We ran DFT (r2SCAN) on Ba2Pt2Zn [Fdd2] and found that its absorption of a small sphere in water (400 to 700 nm) is 21 μm²/μm³ and its absorption of a small sphere in water (700 to 1350 nm) is 7.3 μm²/μm³.
When Co2NiW [P4/mmm] is calculated with DFT (r2SCAN), the absorption of a small sphere in water (400 to 700 nm) is 7.0 μm²/μm³ and the absorption of a small sphere in water (700 to 1350 nm) is 2.1 μm²/μm³.
We ran DFT (r2SCAN) on Ge2RhSc2 [C2/m] and found that its absorption of a small sphere in water (400 to 700 nm) is 15 μm²/μm³ and its absorption of a small sphere in water (700 to 1350 nm) is 5.5 μm²/μm³.
When HfPd5In2 [I4/mmm] is calculated with DFT (r2SCAN), the absorption of a small sphere in water (400 to 700 nm) is 9.8 μm²/μm³ and the absorption of a small sphere in water (700 to 1350 nm) is 4.9 μm²/μm³.
When YAg4In [F-43m] is calculated with DFT (r2SCAN), the absorption of a small sphere in water (400 to 700 nm) is 12 μm²/μm³ and the absorption of a small sphere in water (700 to 1350 nm) is 1.8 μm²/μm³.
We ran DFT (r2SCAN) on TaNbMo2B4 [Amm2] and found that its absorption of a small sphere in water (400 to 700 nm) is 14 μm²/μm³ and its absorption of a small sphere in water (700 to 1350 nm) is 5.0 μm²/μm³.
When AsPtTh [P3m1] is calculated with DFT (r2SCAN), the absorption of a small sphere in water (400 to 700 nm) is 11 μm²/μm³ and the absorption of a small sphere in water (700 to 1350 nm) is 4.1 μm²/μm³.
We ran r2SCAN+rVV10 on BiLa3S2 [P-3m1] and found that its absorption of a small sphere in water (400 to 700 nm) is 18 μm²/μm³ and its absorption of a small sphere in water (700 to 1350 nm) is 16 μm²/μm³.